Calculated properties

Compound	Symmetry	Method	N(EF) with SOC [per eV per atom]
La4SbP2O	Cmcm	r2SCAN+rVV10	0.42